Calculated properties

| crystal | space group | system | theory | result |
|---|---|---|---|---|
| B3AlP3As | Pmm2 | - | GFN1-xTB (tight binding) | lowest optical phonon at the zone centre (negative if imaginary) 49.26 cm⁻¹ |
| As3 C3 I3 | R-3c | at 3 GPa | DFT (LDA) | mean electron effective mass 0.44 m_e |